PBE+D3(BJ) run on TiMoS₄ [P6̄m2], (0001) biaxial strain, ε = -4.5% finished: volume = 16 Å³ per atom
DFT (PBEsol) run on Ta₃Si₃C₅ [Cm] finished: shortest distance from Si to its first shell of neighbours = 1.807 Å, longest distance from Si to its first shell of neighbours = 2.117 Å
PET-OMAD-S+D3(BJ) (machine-learned potential) run on Hf₂TiS₃Se₃ [P3m1] finished: elastic constant C44 = 24.76 GPa
DFT (PBE) run on BiSbSeTe₂, sheet, -1.5% in-plane biaxial strain finished: energy relative to the unstrained cell = 3.610 meV/atom, mean in-plane stress, positive in tension = -1.223 N/m
HSE06 hybrid DFT run on KSrLaTeO₆ [F4̄3m], at the lattice parameters of AgSrLaTeO₆ finished: computed band gap = 4.9 eV
vdW-DF-C09 run on MgZnO₂ [P3m1] finished: volume = 12 Å³ per atom
PBEsol+D3 run on In₂PBr [R3m] finished: mean electron effective mass = 0.22 electron masses
PBE+U run on SrLuNi₄O₇ [Cmc2₁] finished: largest spin moment on one atom = 2.050 μB
DFT-LDA run on MnP-type WP [Pnma], +1% [100] uniaxial strain finished: density of states within about 0.2 eV of the Fermi level = 0.437 states/eV per atom
DFT-LDA run on TaWN₂ [P3̄m1] (remark: doubtful: it includes the strain energy of another functional's geometry) finished: formation energy = -1.2 eV per atom
TPSS run on Zr4Nb2C3N3 [P-3m1], P-3m1 order with 17% unlike pairs finished: density of states within about 0.4 eV of the Fermi level = 0.279 states/eV per atom
MACE-MPA-0 (machine-learned potential) run on Li2AgP [P63/mmc] finished: volume = 16 Å³ per atom